DFT results

r²SCAN+rVV10 run on NaTe (sodium telluride) (P21/c) finished: elastic shear modulus = 13 GPa, Young modulus = 33 GPa